bare (0001) surface of α-Al2O3, etch step SF4(g) → F (on 1 Al) + SF3 (near the surface, with no covalent bond to it), where the SF3 is held as a cation (SF4 breaking its S-F bond), computational cell spanning 1.37 nm² in the surface plane | rev-vdW-DF2//r2SCAN+rVV10 (remark: not checked against measurements) | activation barrier (from the start of the path): 0.16 eV | transition-state energy (relative to the separated reactants): -1.67 eV | reverse barrier: 0.10 eV
H-passivated Si0.5Ge0.5(001)-2×1, except at the reaction site, pseudomorphic to Si with −2.0% in-plane strain, reaction Ge2H6(g) → GeH3* + GeH3* (dissociative adsorption; GeH3 goes to the Si atom and GeH3 to the Ge atom) at the two atoms of one dimer (bare Si and bare Ge), cell cross-section 2.36 nm² parallel to the surface | rev-vdW-DF2//r2SCAN+rVV10 (remark: r2SCAN+rVV10 missed its lab check on barriers; a lower path may exist; one random arrangement of the alloy) | activation barrier (from the adsorbed state): 0.82 eV | transition-state energy (relative to the separated reactants): 0.24 eV | overall barrier (largest rise from any state to a later one): 0.82 eV